Crystal & System & Functional & Remark & In-O internuclear distance across the new bond in the optimized product structure [Å] \\
\hline
hydroxylated rutile SnO$_{2}$(110) with 4.7 terminal OH and 4.7 bridging OH per nm² & reaction O-H* + InMe3 → O-InMe2* + CH4 (first ligand exchange), 1.29 nm² surface cell & r2SCAN+rVV10 & other bonds change too; sensitive to the slab's thickness & 2.17 \\
hydroxylated hexagonal La2O3(0001), with 10.0 OH per nm² & reaction O-H* + InMe3 → O-InMe2* + CH4 (first ligand exchange), 1.20 nm² cell & r2SCAN+rVV10 & other bonds change too & 2.07 \\
hydroxylated bixbyite In2O3(111), with 3.4 bridging OH per nm² & reaction O-H* + InI3 → O-InI2* + HI (first ligand exchange), 1.78 nm² cell & r2SCAN+rVV10 & - & 2.08 \\